Formula; Space group; System; Functional; Result
Ba2SrAlO; P4/mmm; -; LDA; density of states within about 0.4 eV of the Fermi level 0.668 states/eV per atom
Ba2IrAgC; #123; neutral Ir antisite on the Ag site (IrAg), cell size N_atoms = 30; LDA; density of states within about 0.4 eV of the Fermi level 0.389 states/eV per atom
Ag2CuSbTe4; #121; substitutional Zn impurity at the Cu site (ZnCu), substituted fraction x = 1/5; r2SCAN; density of states within about 0.4 eV of the Fermi level 0.399 states/eV per atom
Co3Pt2Ni3; #115; -; optB88-vdW; "density of states within about 0.4 eV of the Fermi level 1.297 states/eV per atom; spin polarisation near the Fermi level -55.75 %; largest spin moment on one atom 1.767 μB"
IrNi7; #225; substitutional Zn impurity at the Ni site (ZnNi) (next to 2 Ir and 10 Ni), substituted fraction x = 1/28; PBEsol; "density of states within about 0.4 eV of the Fermi level 1.535 states/eV per atom; spin polarisation near the Fermi level -41.11 %; net spin moment of the cell 16.99 μB; largest spin moment on one atom 0.805 μB"
CoPdP; #129; substitutional Ni impurity at the Co site (NiCo), substituted fraction x = 1/8; PBEsol; density of states within about 0.4 eV of the Fermi level 0.343 states/eV per atom
Mo8Rh4Al3Ni; I4/mmm; -; HSE06; density of states within about 0.4 eV of the Fermi level 0.422 states/eV per atom
Pd7Au3Zn2; #69; substitutional Hg impurity at the Zn site (HgZn), substituted fraction x = 1/6; PBEsol; density of states within about 0.4 eV of the Fermi level 0.737 states/eV per atom
Ti5GaSb2; #140; neutral vacancy on the Sb sublattice (VSb), cell size N_atoms = 32; r2SCAN+SOC; density of states within about 0.4 eV of the Fermi level 0.883 states/eV per atom
Ag2CuSnS4; I-4; neutral Sn interstitial, 32-atom cell; HSE06; density of states within about 0.4 eV of the Fermi level 0.225 states/eV per atom
InTe-II; -; substitutional Bi impurity at the In site (BiIn), substituted fraction x = 1/16; r2SCAN+SOC; density of states within about 0.4 eV of the Fermi level 0.439 states/eV per atom
Hf6TiC7; R-3m; neutral C interstitial, 42-atom cell; r2SCAN+SOC; density of states within about 0.4 eV of the Fermi level 0.152 states/eV per atom